DFT results

* Pmn21 Te2SO7(010) on R-3m RbSmSe2(10-14): r²SCAN+rVV10 ideal work of separation (W_sep) 0.186 J/m^2, shortest interatomic distance across the interface 2.59 Å, interface dipole potential -0.0802 eV
* Pt2Si(112) (I4/mmm)/K2O(110) (Fm-3m) junction, fit 3: r²SCAN+rVV10 (remark: this method failed a lab check: work of separation) ideal work of separation (W_sep) 1.37 J/m^2
* CaMg2As2(10-11) (P-3m1)/SnS(100) (Pnma) junction: r²SCAN+rVV10 ideal work of separation (W_sep) 0.511 J/m^2, shortest interatomic distance across the interface 2.53 Å, interface dipole potential -0.385 eV
* P42/mnm NiF2(110) on F-43m CdTe(110): r²SCAN+rVV10 ideal work of separation (W_sep) 0.785 J/m^2, shortest interatomic distance across the interface 2.32 Å, interface dipole potential 1.12 eV